Simulation summary

compound & symmetry & case & functional & remark & result \\
\hline
aqueous cleavage of the Ti-N bond of Ti(NH2)3-NHTi(NH2)3 (a cluster model of a nitrogen-rich nitride of Ti) by HF2⁻ & - & 3 additional explicit waters, etchant concentration 1 mol L⁻¹, via initial coordination of the entering ligand to the metal, not the lowest route located & PBE0-D3(BJ)/SMD//B3LYP-D4 & this method missed its lab check; the metal has fewer neighbors than in many solids, so may react far more easily than its film; the metal may hold too few waters; ωB97M-V's barriers on metals are below measured ones; forms with a further bridge, which can be much lower, were left out & Δ‡G at 25 °C (greatest increase from the reactants or any preceding local minimum) 55.0 kJ/mol \\
wurtzite AlN & P63mc & Sc on Al's site next to Zr on Al's site, charge 0, spin 1/2, about C1 symmetry, nucleus: Al with 4 N at 1.84 to 1.91 Å, 5.35 Å from the atom with the most spin & PBEsol on HSE06 geometries & the isotropic part lacks core polarization & ²⁷Al isotropic hyperfine coupling constant 18.2 MHz; ²⁷Al anisotropic hyperfine constant b (A∥ = a + 2b) 0.66 MHz \\
amorphous indium gallium zinc oxide with an atomic ratio of In:Ga:Zn = 1:4:1 & - & In atom (with a share of the trapped electrons; neighbours O at 2.14, 2.23, 2.35 and 2.62 Å; nearest metal Zn at 2.90 Å; 4.02 Å from the defect) at interstitial H (charge -1; as a hydroxyl; nearest metals Zn at 2.4 Å, Ga at 2.5 Å, In at 2.6 Å, Zn at 2.7 Å and Zn at 2.7 Å) & LAK on r2SCAN geometries & such values missed their lab check, which had only other elements; a learned potential made the glass; it may ionize in a larger cell; metals trap two of the electrons, and in HSE06 such forms are almost never as stable as charge +1 & QCC C_Q for In-115 -319 MHz; η_Q 0.60 \\
Al & Fm-3m & randomly distributed substitutional Ti on Al sites, 12.0 for every 100 atomic sites of the perfect crystal & r2SCAN on PBEsol geometries & - & DOS at E_F 0.47 states/(eV atom) \\